When the (11-20) face of rhombohedral RhLa2 (R-3m, rhombohedral) (8.5 Å film) is calculated with optPBE-vdW, the electron work function is 3.2 eV.
When neutral aluminum on the manganese site in tetragonal Al8Mn4Ca (I4/mmm, tetragonal) (26-atom cell) is calculated with SG4 (remark: not the ground state; doubtful), the DOS within ~0.4 eV of E_F is 0.661 states/eV per atom.
We ran DFT (PBEsol) on tetragonal AlNi2Nb (P4/mmm, tetragonal) and found that its DOS within ~0.2 eV of E_F is 0.697 states/eV per atom, its avg. Fermi velocity v_F is 4.222 10⁵ m/s, its G_H is 86.20 GPa, its Hill-averaged Young's modulus is 225.3 GPa, its single-crystal elastic constant C11 is 273.9 GPa and its single-crystal elastic constant C12 is 146.8 GPa.
When the (11-20) surface of Zn4SSe2Te (R3m) (4.0 Å film) is calculated with r²SCAN+D3(BJ), the VBM depth below vacuum is 6.0 eV.
We ran r2SCAN meta-GGA on cubic IrGe2 (Fm-3m, cubic) and found that its calculated bandgap energy is 0.0 eV.
We ran optB88-vdW on a substitutional arsenic impurity at the selenium site (6-fold site) in rhombohedral Sb2Se2Te (R3m, rhombohedral) (1 in 14) and found that its substitution energy is 1.2 eV.
We ran HSE06 hybrid DFT on the (100) face of tetragonal Rb2SiH5F (I4mm, tetragonal) (11.4 Å film) and found that its E_vac − E_CBM is 1.3 eV.
We ran r2SCAN meta-GGA on U2Co3Si (P63/mmc) and found that its DOS within ~0.4 eV of E_F is 0.954 states/eV per atom, its near-E_F spin polarization is 23.24 % and its highest spin magnetic moment among all atomic sites is 0.923 μB.
When the (110) surface of Hf3ZrFe4 (P4/mmm) (4.4 Å film) is calculated with DFT (PBEsol), the near-E_F spin polarization is -51.47 % and the highest spin magnetic moment among all atomic sites is 1.516 μB.
We ran HSEsol on a (110)-cut slab of TlFrCl3 (about 8 Å thick, with Br for the outermost Cl) and found that its E_vac − E_CBM is 4.5 eV.
We ran DFT (PBEsol) on monoclinic Y3LuAs2SbBi (Pm, monoclinic) and found that its DOS within ~0.4 eV of E_F is 0.196 states/eV per atom and its mixing enthalpy with respect to P2/m Lu4As2SbBi and P2/m Y4As2SbBi is 1.114 meV/atom.
We ran PET-OMat-S (machine-learned potential) on the (110) surface of TiPd2In (Fm-3m) (9.0 Å film) and found that its surface energy is 1.2 J/m^2.
We ran r²SCAN+D3(BJ) on a free-standing 2D crystal of monoclinic TiZrHfTe6 (Cm, monoclinic) (1 layer) and found that its DOS within ~0.2 eV of E_F is 0.297 states/eV per atom.
We ran DFT-LDA on CeAgPb (P63mc) and found that its magnetic moment is 0.3 μB/atom.
We ran r²SCAN+D3(BJ) on the (100) face of tetragonal Pd2CaPAs (I4mm, tetragonal) (6.3 Å film) and found that its electron work function is 4.0 eV.
When a neutral native selenium interstitial in monoclinic ZnBeSe2 (Cm, monoclinic) (32-atom cell, from the pure elements) is calculated with r2SCAN meta-GGA, the ΔE_f is 2.7 eV.
When Cu2SnP2 (P-3m1) is calculated with HISS, the DOS within ~0.2 eV of E_F is 0.312 states/eV per atom.
When neutral zirconium on the aluminum site in trigonal Al2Zr6P (P31m, trigonal) (54-atom cell, from the pure elements) is calculated with HSE06 hybrid DFT (remark: doubtful: it includes the strain energy of another functional's geometry), the ΔE_f is 1.9 eV.
We ran HISS on a neutral sulfur vacancy defect (site 1 of 4) in a sheet of PtHf3S8 (36-atom cell) and found that its E_vac − E_CBM is 5.6 eV.
We ran r2SCAN meta-GGA on a substitutional silver impurity at the cadmium site (site 3 of 3) in triclinic HfGa2Cd3O8 (P1, triclinic) (1 in 6) and found that its total spin moment per cell is 1 μB and its highest spin magnetic moment among all atomic sites is 0.357 μB.
When Zn substituting for Ga (site 2 of 3) in ScGa3Al3N7 (R3m) (8.33% Zn) is calculated with HSE06 hybrid DFT, the calculated maximum gap around the Fermi energy is 2.348 eV and the calculated highest occupied to lowest unoccupied eigenvalue gap is 0.000 eV.
We ran DFT-LDA on the (010) face of monoclinic Al4GaAs2Sb3 (Cm, monoclinic) (6.3 Å film) and found that its E_vac − E_CBM is 4.9 eV.
When the (100) face of tetragonal AlTa4Si (I422, tetragonal) (9.3 Å film) is calculated with r2SCAN meta-GGA, the surface energy is 3.1 J/m^2.
When a neutral barium vacancy defect (8-fold site) in orthorhombic Ni3Ba2NaO6 (Fmmm, orthorhombic) (24-atom cell) is calculated with r2SCAN meta-GGA, the average outward movement of the atoms coordinating the defect site is 0.070 Å and the largest displacement magnitude among host-lattice atoms is 0.110 Å.
We ran r²SCAN+D3(BJ) on trigonal TiHfSe3Te (P3m1, trigonal) and found that its lattice parameter a is 3.697 Å and its c lattice constant is 12.54 Å.
We ran sX-LDA on the (110) face of triclinic SnRbCl2I (P-1, triclinic) (18.4 Å film) and found that its calculated direct band gap is 3.112 eV.
We ran DFT-LDA on a substitutional indium impurity at the zinc site (next to 4 Se) in trigonal Zn3HgSe2Te2 (P3m1, trigonal) (1 in 12) (remark: doubtful: the moment doesn't fit the electron count, so bands are partly filled on this k-mesh) and found that its total spin moment per cell is 0.607 μB and its highest spin magnetic moment among all atomic sites is 0.230 μB.
When tetragonal Pt5Nb4 (I4/mmm, tetragonal) is calculated with vdW-DF-cx (remark: doubtful: it includes the strain energy of another functional's geometry), the formation enthalpy is -0.5 eV atom⁻¹.
We ran r2SCAN meta-GGA on Ni7Au2 (P-31m) and found that its DOS within ~0.4 eV of E_F is 1.137 states/eV per atom, its near-E_F spin polarization is -70.73 % and its highest spin magnetic moment among all atomic sites is 0.824 μB.
We ran r2SCAN meta-GGA on TaCuZn2 (Cmmm) and found that its lattice parameter a is 3.979 Å, its lattice constant b is 3.985 Å, its c lattice constant is 7.111 Å, its density is 11.05 g/cm³, its ⟨d_NN⟩ is 2.601 Å and its mean Cu–neighbor distance (12 nearest neighbors) is 2.626 Å.
We ran DFT (PBEsol) on a substitutional zirconium impurity at the tantalum site in tetragonal Mo2TaTi (P4/mmm, tetragonal) (1 in 8) and found that its DOS within ~0.4 eV of E_F is 1.197 states/eV per atom.
When a free-standing 2D crystal of monoclinic PdTeO3 (P2_1/m, monoclinic) (2 layers) is calculated with HSE06 hybrid DFT, the E_vac − E_CBM is 3.0 eV.